Calculated properties

DFT (r2SCAN) predicts that Sc substituting for Al (ScAl) in YAl3N4 in Cm, no. 8 (atomically ordered alloy, substitution at the 2a Wyckoff site, 4 neighbouring N atoms, average site–N distance 1.95 Å) has a Bader charge of the Sc atom in charge state 0 of 1.89 e.